DFT results

formula  space group  theory  ε1 at 633 nm  Im(ε) at 633 nm
La₂Co₃RuP₄  P4̄m2  r2SCAN  1.8  20
Ca3Pt3Zn  Cmcm  r2SCAN  -2.8  12
Mg₃ZnAl₁₂  P4/mmm  r2SCAN  -50  41
La4YAg5  P4/mmm  r2SCAN  -3.7  10
EuAgBi  P6₃/mmc  r2SCAN+rVV10  20  18
Ca₂CuAl₇  P4̄m2  r2SCAN  5.7  32
Y2CuGa2  C2/m  r2SCAN  -4.8  13
Sc₄Ni₂PtAu  R3̄m  r2SCAN  -1.7  7.5
Sb₃AsTe₃  R3̄m  r2SCAN+rVV10  -4.2  58
Zr₄SnGeC₂  P6̄m2  r2SCAN  3.5  18
Tl₃BiTe  P2₁/m  r2SCAN+rVV10  11  26
SmCoSi  P4/nmm  r2SCAN  4.2  16
Fe₂NiAu  P4/mmm  r2SCAN  -8.3  20
MgInSn₄  P2₁/c  r2SCAN  -35  24
VRhIr  Cmcm  r2SCAN  7.0  47
Mg₂Cu₄Al₃  Cmce  r2SCAN  -11  13
Ba3RhAg  P21/m  r2SCAN  2.2  12
Ba8Rh3Pt  R-3m  r2SCAN+rVV10  3.7  11
Ba₃Pd₄Al₂  C2/m  r2SCAN  -4.8  9.7
AgGa₃Al₁₂  P4/mmm  r2SCAN  -55  15
TaRuPt₂  I4/mmm  r2SCAN  9.7  33
ScHfZnGa  F4̄3m  r2SCAN  -2.0  24
WRhPdPt  P4mm  r2SCAN  -6.7  28
GdB12  Fm-3m  r2SCAN  8.1  6.3
CaNiGeN  P4/nmm  r2SCAN  7.5  7.1
ScZr2Cu  P4mm  r2SCAN  -5.5  19
YbCr₂Al₂₀  Fd3̄m  r2SCAN  -14  34
Sc₆Pt₅Zn  Immm  r2SCAN  -6.1  7.1
Li₄RhPdCd₂  P4̄m2  r2SCAN  -10  12
Ca₂NiZn₄Ga₃  P4̄m2  r2SCAN  -6.8  15
BaRhIrAs₂  I4̄m2  r2SCAN  4.7  10
Ga₅Al₂  P4/mbm  r2SCAN  -54  22